Computed values

Within PBE0, trigonal ordered In₀.₅Sc₀.₅N [P3m1, trigonal] (+2% biaxial strain in (0001), no Poisson relaxation) is found to have a calculated smallest direct gap of 3.015 eV. Within GGA-PBEsol, HfZr2GeO8 [R-3m] is found to have a calculated smallest direct gap of 2.273 eV.